Li2O7P2Pd (Imma), uniaxial strain ε = +0.75% along [100] | DFT-PBE | energy relative to the unstrained cell 0.035 meV/atom | uniaxial stress, positive in tension 0.185 GPa
InGa5Sc2N8 (P-42m), +2% uniaxial strain along [001], other dimensions held | GFN1-xTB (tight binding) | energy relative to the unstrained cell 1.994 meV/atom | uniaxial stress, positive in tension 2.645 GPa
Cu2MgS4Sn (I-4), uniaxial strain ε = +0.75% along [001] | CHGNet 0.3.0 (machine-learned potential) | energy relative to the unstrained cell 0.052 meV/atom | uniaxial stress, positive in tension 0.106 GPa
ordered Ge0.75Si0.25 (P3m1), -1.5% (0001) biaxial strain | DFT-PBEsol | energy relative to the unstrained cell 6.062 meV/atom | mean in-plane stress, positive in tension -2.978 GPa
Mo3S7SeW (P3m1), uniaxial strain ε = -3% along [1-100] | PET-MAD-S 1.6+D3(BJ) (machine-learned potential) | energy relative to the unstrained cell 10.75 meV/atom | uniaxial stress, positive in tension -6.609 GPa
γ-NOTa, uniaxial strain ε = -1.6% along [001] | MACE-MPA-0 (machine-learned potential) | energy relative to the unstrained cell 2.857 meV/atom | uniaxial stress, positive in tension -4.058 GPa
CdClHgP (Pmm2), +2.4% (010) biaxial strain | MACE-MPA-0 (machine-learned potential) | energy relative to the unstrained cell 4.932 meV/atom | mean in-plane stress, positive in tension 1.045 GPa
ordered Sn0.3125Ge0.4375Si0.25 (P3m1), shear strain of +3% between the [1-100] and [11-20] directions | PET-OMAD-S (machine-learned potential) | energy relative to the unstrained cell 1.846 meV/atom | shear stress 0.783 GPa